Computed values

According to r2SCAN+rVV10, initially bare amorphous Al2O3, after adsorbing 5.4 HCl per nm² (1.11 nm² cell) (remark: a rebuilt layer, which a real surface needn't reach; from a provisional projection; one patch of a glass that a learned potential made) has an average ICOHP of the Cl-Al bonds for added Cl coordinated to 1 Al of -6.84 eV and an average Cl–Al ICOBI of added Cl atoms coordinated to 1 Al of 0.79.